Simulation summary

a 5-atom Sn cluster on bare Si(100), with buckled dimers (p(2×2)), lowest heaped or upright form
functional: r²SCAN+rVV10
shortest Sn-Sn distance within the cluster: 2.86 Å
shortest distance to a surface Si atom: 2.64 Å
net Bader charge on the cluster: 0.68 e
net Hirshfeld spin moment on the cluster: 0.0 μB
adhesion energy against the free cluster frozen in this shape (positive if bound): 7.27 eV